Mg2ScWO6 (R3, rhombohedral) was studied in DFT-HSE06, where its atomic volume equals 11 Å3/atom.

Within HISS, ZrRuNiSi2 (I-4m2, tetragonal) is found to have a near-Fermi-level density of states (DOS, window half-width ≈ 0.2 eV) of 0.313 states/eV per atom.

Within SevenNet-0 (machine-learned potential), Al4TiO8 (C2/m) is found to have a VRH shear modulus G of 81.98 GPa, a VRH-averaged elastic modulus E of 210.7 GPa, a largest normal-mode wavenumber at the simulation cell's Brillouin-zone center of 808.2 cm-1, an isotropic Poisson ratio (VRH) of 0.285, a polycrystalline P-wave velocity of 8.887 km/s and a S-wave velocity of the polycrystalline material of 4.871 km/s.

MnZnO2 (P-4m2, tetragonal) was studied in RPA@r2SCAN, where its ΔE_mix vs. F-43m ZnO and F-43m MnO equals 3.031 meV per atom.

ordered Sr1.75Ca0.25P (R3m, rhombohedral) was studied in DFT-r2SCAN, where its lowest optical phonon frequency at Γ (imaginary shown as negative) equals 67.02 cm-1.

Within DD-PBE0, BN (Fmm2) (+3.6% shear strain between [001] and [010]) is found to have a computed band-gap energy of 5.5 eV. In the lab, unstrained BN (phase not stated) shows a band gap of 6.4 eV (300 K, indirect).

ordered FrBa0.5Sr0.5F3 (Fm-3m, cubic) (+2% (111) biaxial strain) was studied in DFT-r2SCAN, where its energy difference ΔE with respect to the unstrained lattice equals 2.815 meV per atom and its mean in-plane stress (negative in compression) equals 0.956 GPa.

LaCuO2 (P63/mmc, hexagonal) (-0.5% (0001) biaxial strain) was studied in DFT-r2SCAN, where its out-of-plane strain ε_⊥ for the (0001) orientation equals 0.378 %.

Within DFT-r2SCAN, RaCaSe2 (R-3m) is found to have an enthalpy of formation of -2.2 eV per atom.

Hf2SnSSe5 (P3m1, trigonal) (uniaxial strain ∥ [11-20]: +2.4%) was studied in PET-OMAD-S+D3(BJ) (machine-learned potential), where its lowest optical phonon frequency at Γ (imaginary shown as negative) equals 25.04 cm-1.

Within DFT-r2SCAN, MgZnCd5Te7 (Cm) is found to have a directionally averaged hole effective mass (harmonic mean) of 0.279 m₀, a VRH shear modulus G of 15.10 GPa, a VRH-averaged elastic modulus E of 40.32 GPa, a largest normal-mode wavenumber at the simulation cell's Brillouin-zone center of 253.8 cm-1, a ΔE_mix vs. Imm2 Mg2Cd5Te7 and Imm2 Zn2Cd5Te7 of 1.065 meV per atom and an isotropic Poisson ratio (VRH) of 0.336.

CaMg3Rh4N4 (I4/mmm, tetragonal) was studied in DFT-PBEsol, where its near-Fermi-level density of states (DOS, window half-width ≈ 0.4 eV) equals 0.487 states/eV per atom, its VRH shear modulus G equals 67.45 GPa, its VRH-averaged elastic modulus E equals 174.6 GPa, its largest normal-mode wavenumber at the simulation cell's Brillouin-zone center equals 799.0 cm-1, its ΔE_mix vs. P4/mmm CaRhN and P4/mmm MgRhN equals 39.62 meV per atom and its isotropic Poisson ratio (VRH) equals 0.295.